First-principles data

We ran PBEsol ΔSCF on r2SCAN geometries on Ga on Al's site next to Hf on Al's site in wurtzite AlN (P63mc) (charge +1, atom: Hf with 5 N at 2.02 to 2.91 Å, part of the defect) (remark: such values missed their lab check, which had only other elements; the frozen core may make Hf's shifts 10 to 20% too large) and found that its core-level Hf 4f binding-energy shift (relative to Hf on Al's site at charge +1) is -0.07 eV.
We ran r²SCAN on an O atom (neighbours Ga at 2.01 Å (which has 5 O), In at 2.16 Å (5 O), In at 2.24 Å (4 O), In at 2.34 Å (6 O); 2.62 Å from the defect) at an O vacancy (charge +2; the missing O was bonded to 2 In and 1 Ga; nearest metals In at 2.3 Å, In at 2.4 Å, Ga at 3.3 Å, In at 3.4 Å and In at 3.6 Å) in a-InGaO (In:Ga = 1:1) (remark: such values missed their lab check; a learned potential made the glass; the sign means little, as η is near 1) and found that its quadrupole coupling C_Q of ¹⁷O is -3.00 MHz and its field-gradient asymmetry η is 0.86.
When AlH3(N(CH3)3) adsorbed on Al/Ni-terminated NiAl(110) precovered with 2.4 dmap per nm² (1.64 nm² cell, dmap: 1-dimethylamino-2-propoxide) is calculated with rev-vdW-DF2 (remark: the layer has a lower arrangement that the search missed), the shortest bond from adsorbate Al to surface Ni is 2.35 Å, the shortest bond from adsorbate Al to surface Al is 2.60 Å, the shortest bond from adsorbate H to surface Ni is 1.53 Å, the shortest bond from adsorbate H to surface Al is 1.82 Å, the Al-N bond length within the adsorbate is 2.00 Å and the C-N bond length within the adsorbate is 1.49 Å.
We ran LAK on r2SCAN geometries on an O atom (bonded to 1 In and 3 Zn; 2.67 Å from the defect) at an O vacancy holding one H (charge -1; as H on metal; the missing O was bonded to 1 In and 3 Zn; nearest metals Zn at 1.7 Å, Zn at 1.9 Å, In at 2.1 Å, Zn at 2.6 Å and Zn at 2.9 Å) in a-InZnO (In:Zn = 1:5) (remark: such values missed their lab check; a learned potential made the glass; it may ionize in a larger cell; metals trap two of the electrons, and in HSE06 such forms are almost never as stable as charge +1) and found that its quadrupole coupling C_Q of ¹⁷O is -2.94 MHz.